First-principles data

r²SCAN predicts that Cl on the Si site at the (111) twin boundary in MnP-type NiSi (0.88 solute atoms per nm²) (remark: not checked against measurements) has a segregation energy from the same sort of site in bulk NiSi (negative if bound) (most stable site) of -0.67 eV.